[HSE06] NaSnF2Cl (space group P21/m), (110) surface, 10.0 Å film: calculated band gap = 4.72 eV
[PBEsol] Ti5MoSi2 (space group No. 115): calculated band gap = 0.00 eV
[r2SCAN+SOC] TaWAu (space group No. 129): calculated band gap = 0.00 eV
[r²SCAN] Ta5Mo2, (0001) film, about 13 Å thick ({111} on the underlying cubic axes), with V for the outermost Ta: calculated band gap = 0.00 eV
[HISS] TiCoNiZn (space group No. 216), (110) surface, film 8.1 angstroms in thickness: calculated band gap = 0.00 eV
[HSE06] BaSnCuSe3, slab model of the (001) surface, ca. 9 Å thick, in the ordered crystal's own setting: calculated band gap = 0.00 eV
[HSE06] ordered ZnSe0.4Te0.6 (space group No. 44): calculated band gap = 1.90 eV
[HSE06] MgMnPd6 (space group I4mm): calculated band gap = 0.00 eV